Computed values

compound; symmetry; functional; net spin moment [μ_B/atom]; measured
Mn₂Sn; P4/nmm; DFT-HSE06; 2.76; Mn2Sn (P63/mmc): saturation moment per atom = 0.9 μB